DFT results

Task: estimate the r2SCAN result for As1 Ge10 Mg16 N31 Si6 [P1, #1].
Answer: formation energy -0.91 eV/atom

Task: estimate the r2SCAN+rVV10 result for the (0001) face of F1 N1 Si1 [R3m, #160] (remark: may be polar).
Answer: specific surface energy 0.40 J/m²

Q: What does r2SCAN+U give for F2 H4 Ni5 O6 [P2/m, #10]?
A: The theoretical minimum vertical gap between the valence and conduction bands is 3.09 eV.

Task: estimate the HSE06+D3 result for Ga8 Mg7 Pb1 S8 Se12 [P3m1, #156].
Answer: magnetization M 0.00 μ_B/atom

Task: estimate the r2SCAN result for Fe1 P6 Pt1 [P2/c, #13].
Answer: mass density 6.08 g/cc, E_hull (compound itself excluded from the hull) 135 meV/atom and crystal binding energy relative to isolated atoms 4.22 eV/atom

Q: What does r2SCAN give for Ba4 H24 K5 Li3 Mg4 [R3m, #160]?
A: The ε_elec from r2SCAN is 3.66.

Q: What does r2SCAN give for the (01-18) face of As1 Ge2 Sc4 Se1 [R-3m, #166]?
A: The specific surface energy is 0.77 J/m².

Q: What does r2SCAN give for the (102) face of Ga1 Hg2 Na1 Se4 [I-4, #82]?
A: The specific surface energy is 0.24 J/m².

Q: What does PBEsol give for the (110) face of Ag1 Bi2 O6 [P42/mnm, #136]?
A: The specific surface energy is 0.55 J/m².

Task: estimate the the RPA on formation and cohesion (on r2SCAN's orbitals) result for Cr1 F1 O1 [P-3, #147] (remark: from antiferromagnetic bcc Cr, O2 molecules and F2 molecules).
Answer: RPA formation energy -2.49 eV/atom

Q: What does r2SCAN give for Co2 Fe2 Ga1 Te1 [P-6, #174]?
A: The energy by which FM order is favored over the best competing order is 33 meV per magnetic atom.

Task: estimate the r2SCAN+rVV10 result for Ba1 La1 Zn3 [Cmcm, #63].
Answer: formation energy -0.25 eV/atom

Task: estimate the r2SCAN result for As4 Cs1 Ru4 Sr1 [P4/mmm, #123].
Answer: atomic volume 22.2 Å3/atom

Q: What does r2SCAN+rVV10 give for F2 La1 O4 Re1 [P21/c, #14]?
A: The magnetization M is 0.00 μ_B/atom.

Q: What does r2SCAN give for the (210) face of Ge10 Os4 Y5 [P4/mbm, #127]?
A: The specific surface energy is 1.47 J/m².

Task: estimate the r2SCAN result for the (100) surface of CaAl2O4 [Fd-3m] (remark: may be polar).
Answer: specific surface energy 1.74 J/m²

Task: estimate the r2SCAN result for yttrium hafnate pyrochlore.
Answer: EST (hole) 0.60 eV and hole polaron level depth (ε_pol − E_VBM) 1.96 eV

Q: What does r2SCAN give for Y5Sn4 [Pnma]?
A: The atomic volume is 28.4 Å3/atom.

Task: estimate the HSE06 result for Ni1 Pr2 Sb2 [I-42d, #122] (remark: 4f levels left out).
Answer: theoretical electronic band gap 0.00 eV

Q: What does r2SCAN+U give for F4 H10 Ni12 O16 Zn1 [C2/m, #12]?
A: The atomic volume is 8.6 Å3/atom.

Q: What does r2SCAN+U give for Ir1 Mo2 O8 Sc1 [C2/m, #12]?
A: The mass density is 6.82 g/cc and the E_hull (compound itself excluded from the hull) is 61 meV/atom.

Task: estimate the r2SCAN+rVV10 result for CuAu-type copper indium diselenide.
Answer: average surface energy of the equilibrium crystal shape 0.53 J/m², proportion of the equilibrium particle surface occupied by the dominant facet type 52 %, Wulff shape flatness 1.54, elongation of the equilibrium crystal habit 1, equilibrium crystal shape (ECS) sphericity Ψ 0.89 and 5 nm particle formation energy -0.427 eV/atom

Q: What does r2SCAN give for Ga2VO4(AsO4) [Amm2]?
A: The magnetization M is 0.00 μ_B/atom.

Task: estimate the r2SCAN result for the (10-11) face of N1 Ru1 W2 [P-6m2, #187].
Answer: specific surface energy 3.39 J/m²